Simulation summary

DFT (PBEsol) predicts that Al2CoIr2FeMn2 (P-4m2) has a magnetic moment of 0.88 μ_B/atom.
DFT (PBEsol) predicts that MnLi2Cl4 (Cmmm) has a magnetic moment of 0.71 μ_B/atom.